Relaxed structures from a DFT study of interstitial H in amorphous Al-Sn-Zn oxide (Al:Sn:Zn = 1:2:4)

They can include metastable forms and reference structures, such as a clean host or a free molecule. Learned potentials proposed many of the starting structures, and made any amorphous part.

A periodic cell (Al10O95Sn20Zn40), relaxed in r2SCAN:
165
Lattice="12.6336 0 0 0 12.6336 0 0 0 12.6336" pbc="T T T"
O 12.569 12.282 0.11
Al 7.263 10.707 0.441
O 2.607 11.085 0.388
O 4.704 6.599 0.523
O 10.393 6.863 0.635
O 2.073 1.493 0.731
O 4.713 3.645 0.676
O 0.939 7.753 0.746
O 5.717 9.892 0.746
O 4.901 0.203 0.814
O 11.984 2.642 0.899
O 7.609 5.392 0.894
Zn 1.832 9.321 0.946
Sn 6.723 3.439 1.124
O 1.186 4.583 1.066
Zn 10.11 2.846 1.228
Sn 9.939 8.743 1.224
Zn 4.102 1.855 1.546
Zn 4.947 8.171 1.538
Sn 1.402 12.311 1.518
Sn 4.309 11.037 1.629
Zn 4.289 5.217 1.837
Zn 1.322 6.271 1.816
O 7.831 11.668 1.819
O 8.389 2.805 1.897
Sn 1.012 2.813 2.025
O 10.473 10.515 2.041
O 0.72 10.525 2.233
O 8.398 8.212 2.33
O 3.382 9.274 2.254
Zn 7.356 6.494 2.574
O 5.912 2.021 2.657
Zn 6.578 0.217 2.786
O 10.128 0.785 2.834
O 0.456 0.888 2.793
O 2.908 2.722 2.762
O 6.05 4.681 2.82
O 3.017 12.068 2.885
O 11.273 8.33 2.978
O 5.858 7.638 3.16
Al 11.918 10.057 3.162
Sn 9.226 11.636 3.243
O 5.6 11.111 3.268
O 3.456 5.47 3.6
O 1.214 6.802 3.623
Al 11.639 0.548 3.689
Zn 8.936 2.201 3.728
O 10.377 3.629 3.665
O 0.696 3.695 3.823
Zn 6.585 9.373 3.78
Zn 2.194 9.912 3.776
Al 5.988 3.296 3.925
Zn 9.325 8.271 4.096
O 11.295 11.492 4.191
Zn 9.54 5.188 4.297
O 8.451 10.096 4.348
O 7.992 0.308 4.401
Sn 2.751 3.569 4.513
Zn 5.168 6.305 4.475
O 8.341 6.594 4.508
Zn 4.291 12.022 4.452
O 0.393 9.49 4.575
O 7.574 3.314 4.679
Sn 12.296 7.45 4.661
Al 11.814 3.592 4.753
Al 2.401 6.447 4.938
O 11.744 1.684 4.978
O 4.674 3.176 5.043
O 11.372 5.486 5.231
O 3.459 10.475 5.279
O 3.777 7.439 5.428
O 10.706 8.238 5.51
O 5.399 0.414 5.573
O 6.261 8.66 5.732
O 2.231 2.018 5.793
O 2.428 4.942 5.859
Al 7.105 0.366 5.982
O 6.228 5.51 5.962
Zn 12.08 10.74 5.981
O 1.104 7.164 6.089
Zn 4.194 1.706 6.299
Zn 8.428 10.301 6.288
Sn 4.386 9.043 6.402
O 0.75 12.116 6.362
O 12.381 3.491 6.508
Sn 0.339 1.439 6.566
O 9.687 3.353 6.626
Sn 7.643 3.921 6.584
Sn 7.399 7.055 6.563
O 7.575 1.795 6.934
Zn 2.302 11.174 6.857
O 10.352 10.616 6.982
O 7.509 11.715 7.114
O 8.686 5.584 7.161
O 8.574 8.56 7.177
Sn 10.899 4.872 7.29
Zn 1.594 4.223 7.358
Al 1.337 8.159 7.482
Sn 10.568 8.595 7.471
O 2.658 9.314 7.45
O 12.581 9.254 7.541
Zn 9.622 1.736 7.698
O 11.328 0.818 7.825
O 11.052 6.732 7.983
O 3.381 12.337 7.969
O 4.43 2.34 8.107
O 5.239 9.655 8.164
O 1.215 2.026 8.357
O 6.6 3.896 8.356
O 0.236 4.937 8.53
O 6.529 7.031 8.482
Zn 4.68 4.316 8.553
Zn 10.583 11.668 8.586
Zn 6.731 1.916 8.739
O 2.89 4.716 8.781
Zn 4.773 11.379 8.918
Zn 7.47 11.343 9.03
Sn 3.026 1.326 9.065
O 1.519 7.482 9.071
O 10.486 4.308 9.265
Al 5.984 8.496 9.316
O 6.186 0.231 9.478
O 8.696 1.711 9.489
Zn 12.519 3.315 9.496
Zn 7.096 5.46 9.545
O 10.734 8.952 9.454
Zn 0.082 9.648 9.456
Zn 12.579 0.616 9.563
Zn 10.801 6.333 9.85
O 7.345 9.485 9.845
O 12.04 11.444 9.887
Sn 1.521 5.642 9.976
O 9.228 11.336 10.003
Zn 2.741 8.374 10.391
O 1.741 0.55 10.453
O 11.547 2.027 10.496
O 5.278 5.197 10.545
O 4.742 8.037 10.495
Sn 9.653 3.051 10.656
O 9.146 7.152 10.738
Sn 9.185 9.277 10.667
O 3.991 1.926 10.844
O 1.45 9.757 10.829
O 4.28 11.614 10.766
O 8.172 4.513 10.864
O 1.186 3.774 10.969
O 12.349 6.087 11.026
Zn 8.679 0.266 11.115
Zn 2.401 11.432 11.081
O 2.715 6.517 11.28
Zn 5.076 3.501 11.352
Al 4.46 6.52 11.419
Sn 5.505 0.431 11.48
Zn 2.078 2.208 11.612
Zn 12.074 10.787 11.75
O 7.144 11.945 11.84
O 6.508 2.233 11.972
O 11.046 9.226 12.107
O 9.606 1.583 12.152
O 10.396 4.259 12.229
Sn 9.043 5.778 12.233
Zn 12.112 7.527 12.247
Zn 11.553 1.162 12.292
Zn 12.422 4.417 12.315
O 8.495 9.549 12.542
